At the CCSD(T)//ωB97X-D3(BJ) level, the splitting of a free InFBr2 molecule into neutral InBr2 and F fragments (remark: not checked against measurements) shows a bond dissociation energy at 0 K of 4.52 eV.